Computed values

bimolecular gas-phase exchange IrF6 + In(CH3)3 → Ir(CH3)F5 + In(CH3)2F
functional: ωB97M-V//ωB97X-D3(BJ)
remark: not checked against measurements; DFT didn't confirm the whole path; strong spin-orbit coupling is left out
relative enthalpy of the transition state at 298 K, quartet path, step 2/2, versus separated reactants: -126.5 kJ/mol

ordered Hf0.5Zr0.5O2 (Pc, monoclinic), nearest-neighbor Al(Zr)–H(i) pair, polar orthorhombic phase, Hf and Zr in alternate (001) planes, charge -1, spin 1/2, about C1 symmetry, nucleus: Zr with 7 O at 2.09 to 2.48 Å, with the most spin
functional: DD-PBE0 on HSE06 geometries
remark: not checked against measurements; this charge is never the stable one
⁹¹Zr nuclear quadrupole coupling constant (NQCC): 20.9 MHz

baddeleyite-type HfO2, nearest-neighbor N(O)–Y(Hf) pair, charge +3, spin 1/2, on the O site with 3 Hf at a mean 2.08 Å, about C1 symmetry, nucleus: Hf with 7 O at 2.03 to 2.49 Å, 3.41 Å from the atom with the most spin
functional: r2SCAN on HSE06 geometries
remark: the isotropic part lacks core polarization
isotropic hyperfine coupling constant of ¹⁷⁷Hf: 8.30 MHz
¹⁷⁷Hf anisotropic hyperfine parameter b (A∥ = a + 2b): 1.21 MHz

α-Al2O3 (R-3c, rhombohedral), nearest-neighbor Hf(Al)–O(i) pair, charge +2, C1 symmetry, local vibrational mode: the only one, mainly a stretch of O-O
functional: r²SCAN
remark: its lab check passed, but had no case like this
mode frequency (harmonic): 1041 cm^-1
harmonic LVM frequency with the defect's ¹⁶O replaced by ¹⁸O: 1013 cm^-1
harmonic LVM frequency (¹⁸O instead of ¹⁶O on one atom 1.38 Å away from the defect oxygen): 1014 cm^-1

MgZnO2 (Pmc21) with Mo on 3.12% of the Mg sites (6.6×10²⁰ cm⁻³), ordered alloy, periodic array of neutral dopants, at the undoped r2SCAN lattice, site symmetry 1, no spin-orbit coupling
functional: LAK on r2SCAN geometries
remark: not checked against measurements; another form is close in energy, and other methods may prefer it
calculated mean energy of the second-lowest majority-spin Mo d level in the gap above the valence band edge: 2.57 eV
calculated bottom of the second-lowest majority-spin Mo d level in the gap (above the valence band edge): 2.53 eV
calculated top of the second-lowest majority-spin Mo d level in the gap (above the valence band edge): 2.57 eV
filling of the second majority-spin Mo d level in the gap, counted from the bottom: 100 %
share on Mo of the second-lowest majority-spin Mo d level in the gap: 69 %

diamond cubic Si, nearest-neighbor Sb(Si)–C(i) pair, minimum-energy configuration at every charge state
functional: HSE
change in defect formation energy at -1.5% volumetric strain under hydrostatic deformation, charge state +1, Fermi level at the VBM: 190 meV
change in defect formation energy at +1.5% volumetric strain under hydrostatic deformation, charge state +1, Fermi level at the VBM: -185 meV
formation energy shift for q = +1 at EF = EV under -2% in-plane biaxial strain on (001), energetically preferred orientation: 53 meV
formation energy shift for q = +1 at EF = EV under +2% in-plane biaxial strain on (001), energetically preferred orientation: -376 meV
E_form(ε = -1%) − E_form(ε = 0), uniaxial σ ∥ [110], q = +1, EF = EV, lowest-energy orientation: 23 meV
E_form(ε = +1%) − E_form(ε = 0), uniaxial σ ∥ [110], q = +1, EF = EV, lowest-energy orientation: -92 meV

LaCl3 (10-10), reaction La(OCH3)* + 2 Cl* → La vacancy + LaCl2(OCH3)(g) at a top La atom (originally bonded to 8 Cl), cell area 1.96 nm²
functional: HSE06-D3(BJ)//r2SCAN+rVV10
remark: not checked against measurements
E_des of the etch product: 4.96 eV

cluster of 6 Bi atoms on Pt(111), minimum-energy surface-parallel geometry
functional: r2SCAN+rVV10
min. d(Bi–Bi), intracluster: 3.22 angstrom
distance to the nearest surface Pt atom: 2.62 angstrom
net atomic charge summed over the cluster, Bader method: 3.12 e
cluster net spin magnetic moment from Hirshfeld analysis: 0.0 μB
energy to detach the cluster from the support with its shape held frozen (positive if bound): 18.02 eV

TiB2 (P6/mmm, hexagonal), osmium diffusion by exchange with a vacancy, substituting for Ti, as a complex with a vacant Ti site
functional: r²SCAN
remark: not checked against measurements; may not be converged with the cell's size
vacancy–solute binding energy, positive for attraction: 0.92 eV

monoclinic ZrO2, nearest-neighbor C(O)–Si(Zr) pair, charge -1, spin 1/2, on the O site with 4 Zr at a mean 2.21 Å, about C1 symmetry, nucleus: Zr with 6 O at 2.03 to 2.35 Å and 1 C at 2.35 Å, 2.35 Å from the atom with the most spin
functional: HSE
remark: this charge is never the stable one
f-orbital spin population in the atom's PAW sphere: 0.001 electrons

aqueous [Hf(C2H5O2)(OH)5]²⁻, octahedral, singlet, ligand bound by 1 alcohol O, protonated at alcohol O; ligand, in any protonation state: ethylene glycol
functional: B3LYP-D4/C-PCM with no outer waters
distance from the most positive H to its bonded O atom: 0.966 angstrom
zero-point energy: 351.7 kJ/mol
number of atoms coordinated to Hf: 6

amorphous In-Ga-Zn oxide (In:Ga:Zn = 1:2:1), O atom (bonded to 2 Ga and 2 Zn; 3.94 Å from the defect) at interstitial H (charge -1; as H on metal; nearest metals Ga at 1.6 Å, Zn at 2.1 Å, In at 2.8 Å, Zn at 3.0 Å and Zn at 3.2 Å)
functional: LAK on r2SCAN geometries
remark: such values missed their lab check; a learned potential made the glass; usually not the lowest form at this charge
¹⁷O quadrupole coupling constant (C_Q): 1.50 MHz

β-Si3N4(0001) slab with 6.0 NH2 and 6.0 NH surface sites per nm², reaction N-H* + Mg(EtCp)2 → N-Mg(EtCp)* + EtCpH (first ligand exchange), simulation cell of area 1.50 nm²
functional: HSE06-D3(BJ)//r2SCAN+rVV10
remark: r2SCAN+rVV10 missed its lab check on barriers
energy barrier relative to the adsorbed reactants: 1.36 eV
energy of the activated complex with the isolated reactants taken as zero: 0.43 eV
activation barrier for the reverse reaction, starting from the adsorbed products: 0.50 eV

dehydroxylated α-quartz SiO2(0001) with a siloxane-bridge termination, band of the antisymmetric C-H stretch of CH3 bonded to N (the lower in wavenumber of 2 such; 2 modes per cell) at the reacting site after the step SiMe3(NMe2) → SiMe3* + NMe2*, simulation cell of 1.4 nm²
functional: r2SCAN+rVV10
remark: the product may have lower forms
mean bond distance of the stretching bonds: 1.097 angstrom
Cartesian force constant of the bonded pair projected onto the bond axis: 28.5 eV/Å²

ferromagnetic Ni(111) slab with one H-for-Ni substitution 2.0 Å below the surface, H at the vacancy edge, cost of creating the vacancy included
functional: BEEF-vdW on rescaled rev-vdW-DF2 geometries
remark: the same calculation in rev-vdW-DF2 missed its lab check on pure metals
E_subst(H_Ni) relative to ½ H2(g) and ferromagnetic Ni(s): 1.33 eV
segregation energy E_seg with respect to the same type of site at a depth of 4.0 Å (negative if this site is favoured): -0.20 eV

reaction SiH3Cl* → SiH2Cl* + H* on Ni-terminated δ-Ni2Si(100) (axes b < a < c) precovered with 13.4 Si per nm², A = 1.05 nm²
functional: RPBE//rev-vdW-DF2
remark: the surface itself rearranges; the reactant is unbound in this method, so this means little
barrier height from the adsorbed reactant to the transition state: 0.66 eV